DFT results

Task: estimate the r²SCAN result for Rb3EuF6 (R-3m).
Answer: nearest neighbours (Eu–F) 2.22 Å and nearest neighbours (Rb–F) 2.74 Å

Task: estimate the r2SCAN+U result for Cs₂InV₂F₇ (I4/mmm, #139).
Answer: nearest neighbours (V–F) 2.08 Å, nearest neighbours (In–F) 2.98 Å and nearest neighbours (Cs–F) 3.00 Å

Task: estimate the r2SCAN+rVV10 result for RbHgIF₂ (P2₁/m, #11).
Answer: nearest neighbours (Hg–F) 2.13 Å, nearest neighbours (Hg–I) 2.63 Å and nearest neighbours (Rb–F) 2.65 Å

Task: estimate the r²SCAN result for FeGeAsO (Pmc2₁, #26).
Answer: nearest neighbours (Fe–O) 1.92 Å, nearest neighbours (Ge–O) 1.94 Å and nearest neighbours (Fe–As) 2.47 Å

Task: estimate the r2SCAN+rVV10 result for AcPaS4 (P4/mmm).
Answer: nearest neighbours (Pa–S) 2.80 Å and nearest neighbours (Ac–S) 3.00 Å

Task: estimate the r2SCAN+rVV10 result for C₄H₇Cl₃O (P2₁/c, #14).
Answer: nearest neighbours (C–H) 1.09 Å, nearest neighbours (C–O) 1.22 Å and nearest neighbours (C–Cl) 1.77 Å

Task: estimate the r2SCAN+rVV10 result for Cs₄AgBr₃ (Cmmm, #65).
Answer: nearest neighbours (Cs–Br) 3.59 Å and nearest neighbours (Cs–Ag) 3.68 Å

Task: estimate the r2SCAN+rVV10 result for CsLiCd₂Br₆ (C2/c, #15).
Answer: nearest neighbours (Cd–Br) 2.62 Å, nearest neighbours (Li–Br) 2.69 Å and nearest neighbours (Cs–Br) 3.59 Å